First-principles data

BeCaAsI in P-3m1
functional: G0W0 with spin-orbit coupling
computed bandgap energy: 2.26 eV

AuKRb3Cl3 in Amm2
functional: the Bethe-Salpeter equation (on r2SCAN's bands)
Bethe-Salpeter binding energy E_b of the first singlet exciton: 0.937 eV
E(first bright exciton) − E(S_1): 0.000 meV
total oscillator strength of the lowest bright exciton: 2.05 per nm³
lowest bright exciton oscillator strength for optimally polarised light: 6.2 per nm³
energy of the lowest singlet exciton relative to the lowest triplet: 577.3 meV

CdLu2O2Br4 in P-3m1
functional: hybrid DFT (HSE06)
computed direct gap E_g^dir: 4.45 eV

Os2SrP2 in I4/mmm
functional: DFT (r2SCAN)
formation energy per atom: -0.76 eV/atom

Y4N2S3 in R-3m
functional: DFT (r2SCAN)
mean atomic volume: 20.3 Å³/atom

Ag5Y3 in P-62m
functional: DFT-LDA
density: 7.90 g/cm^3
N(E_F): 0.69 per eV per atom

P2TeO7 in P-1
functional: hybrid DFT (HSE06)
computed direct gap E_g^dir: 5.58 eV

ThBiTe in I4/mmm
functional: r2SCAN+rVV10
formation energy per atom: -1.06 eV/atom

Li2PtSi in P4/nmm
functional: DFT (r2SCAN)
flat-surface solar absorptance: 41 %
−ε_1/ε_2 at 633 nm: 0.02
spectral reflectance at 633 nm: 50 %
T_vis (daylight, 10 nm thick film): 45 %
variation of reflectance R with polarisation at 633 nm: 10 points
ω_p,mid/ω_p,max (principal values): 1

TaTiSr2O6 in I4/m
functional: DFT (r2SCAN)
mean atomic volume: 12.5 Å³/atom

TaUCsO6 in Pnma
functional: DFT (r2SCAN)
K_0: 72 GPa

β-Zn2BaAs2
functional: hybrid DFT (HSE06)
computed direct gap E_g^dir: 0.76 eV